PBE+D3(BJ) run on Na2S (space group No. 225), (110) slab, 6.8-Å-thick slab finished: ionization energy = 4.54 eV